Formula & Space group & Case & Functional & Result & lab value \\
\hline
CaFe2HfO6 & R32, rhombohedral & under 3 GPa & DFT-PBEsol & lattice parameter a 5.307 angstrom; c 12.28 angstrom; ρ_calc 7.086 g cm⁻³; ⟨d_NN⟩ 1.952 angstrom; minimum first-shell distance around O 1.876 angstrom; maximum distance from O to its first-shell neighbors 2.013 angstrom & - \\
NbW2MoSi8 & P2/m, monoclinic & (010)-plane biaxial strain: +0.5% & DFT (LDA) & lattice parameter a 6.437 angstrom; length of lattice vector b 3.188 angstrom; c 8.550 angstrom; ρ_calc 7.979 g cm⁻³; ⟨d_NN⟩ 2.608 angstrom; minimum first-shell distance around Mo 2.607 angstrom & - \\
gallium telluride (GaTe) & - & atomically thin sheet & DFT-PBEsol & lattice parameter a 4.051 angstrom; ⟨d_NN⟩ 2.551 angstrom; height difference Δz between the highest and lowest atoms 4.990 angstrom; minimum first-shell distance around Ga 2.437 angstrom; maximum distance from Ga to its first-shell neighbors 2.664 angstrom & - \\
PdAuSn2 & P-3m1, trigonal & uniaxial [0001] strain of -1.5% & DFT-PBE & lattice parameter a 4.262 angstrom; c 5.593 angstrom; ρ_calc 10.21 g cm⁻³; ⟨d_NN⟩ 2.789 angstrom; minimum first-shell distance around Pd 2.786 angstrom; maximum distance from Pd to its first-shell neighbors 2.797 angstrom & - \\
ScSbSe3 & Cm, monoclinic & under 1 GPa & PBE+D3(BJ) & lattice parameter a 13.23 angstrom; length of lattice vector b 3.704 angstrom; c 9.315 angstrom; ρ_calc 5.876 g cm⁻³; ⟨d_NN⟩ 2.689 angstrom; mean first-shell distance at the Se site 2.836 angstrom & - \\
Ca2BiTaO6 & I4/m, tetragonal & under 2 GPa & DFT (LDA) & lattice parameter a 5.666 angstrom; c 8.319 angstrom; ρ_calc 7.039 g cm⁻³; ⟨d_NN⟩ 2.082 angstrom; minimum first-shell distance around O 1.944 angstrom; maximum distance from O to its first-shell neighbors 1.969 angstrom & - \\
ZrAsBr & - & atomically thin sheet & DFT-PBE & lattice parameter a 3.836 angstrom; ⟨d_NN⟩ 2.708 angstrom; height difference Δz between the highest and lowest atoms 3.258 angstrom; minimum first-shell distance around Zr 2.612 angstrom; maximum distance from Zr to its first-shell neighbors 2.901 angstrom & - \\
Pt3RuGeSi3 & Pm, monoclinic & under 16 GPa & DFT-PBEsol & lattice parameter a 5.384 angstrom; length of lattice vector b 3.443 angstrom; c 5.977 angstrom; ρ_calc 12.64 g cm⁻³; ⟨d_NN⟩ 2.382 angstrom; ⟨d_NN⟩ (Ru site, 10-fold coordination) 2.577 angstrom & - \\
MgCuVF6 & P-31c & - & PBE+U & lattice parameter a 5.203 angstrom; c 9.218 angstrom & - \\
ordered GaAs0.5Sb0.5 & P-4m2, tetragonal & under 2 GPa & DFT-PBEsol & lattice parameter a 4.141 angstrom; c 11.63 angstrom; ρ_calc 5.598 g cm⁻³; ⟨d_NN⟩ 2.516 angstrom; minimum first-shell distance around Ga 2.473 angstrom; maximum distance from Ga to its first-shell neighbors 2.589 angstrom & - \\
chromium tribromide (CrBr3) & R-3, rhombohedral & uniaxial [1-100] strain of -0.5% & rev-vdW-DF2 & lattice parameter a 6.300 angstrom; c 18.23 angstrom; ρ_calc 4.622 g cm⁻³; ⟨d_NN⟩ 2.501 angstrom; minimum first-shell distance around Br 2.501 angstrom; maximum distance from Br to its first-shell neighbors 2.505 angstrom & unstrained CrBr3 (DO5, R-3): a = 6.29, c = 18.3 Å; unstrained CrBr3 (R-3): density 4.68 g/cm³ \\
chalcopyrite MgSiN2 & I-42d & -2.25% uniaxial strain along [110] & DFT-PBE & lattice parameter a 4.564 angstrom; c 8.229 angstrom; ρ_calc 3.116 g cm⁻³; ⟨d_NN⟩ 1.841 angstrom; minimum first-shell distance around N 1.759 angstrom; maximum distance from N to its first-shell neighbors 1.762 angstrom & unstrained MgSiN2 (Pna21): density 3140 kg/m³ (ceramic, 300 K) \\